Calculated properties

COOH on Ru(0001) in the presence of preadsorbed acac (2.5 ligands/nm²), 1.59 nm² cell, acac: acetylacetonate by RPBE//rev-vdW-DF2 (remark: the same calculation in rev-vdW-DF2 missed its lab check on clean surfaces; the clean surface's cell may differ in width) -> change in E_ads with respect to the pristine surface (positive = less strongly bound) -0.26 eV
Ir(C2H4)2(acac) adsorbed on Ir(211) precovered with 1.6 acac per nm², 1.82 nm² cell, acac: acetylacetonate by optB88-vdW//rev-vdW-DF2 (remark: the same calculation in rev-vdW-DF2 missed its lab check on clean surfaces; it may split as it lands; the layer has a lower arrangement that the search missed; the search may have missed a lower arrangement of the layer) -> change in E_ads with respect to the pristine surface (positive = less strongly bound) 0.50 eV
MoH2Cp2 adsorbed on Si-terminated tetragonal MoSi2(112) precovered with 4.8 CH3 per nm², 1.65 nm² cell by RPBE//rev-vdW-DF2 (remark: the same calculation in rev-vdW-DF2 missed its lab check on clean surfaces; an adsorbed state may be short-lived; it binds differently on the clean surface) -> change in E_ads with respect to the pristine surface (positive = less strongly bound) 0.39 eV
BH3 on Mo(321) with 3.0 preadsorbed (CH3)3CN per nm², lateral cell area: 1.67 nm² by optB88-vdW//rev-vdW-DF2 (remark: the same calculation in rev-vdW-DF2 missed its lab check on clean surfaces; the layer rearranges into a lower form than its reference; the search may have missed a lower arrangement of the layer; the clean surface's cell may differ in width) -> change in E_ads with respect to the pristine surface (positive = less strongly bound) -0.24 eV